Simulation summary

CK3O8V (Cm) / r2SCAN / single-crystal elastic constant C46 -0.4 GPa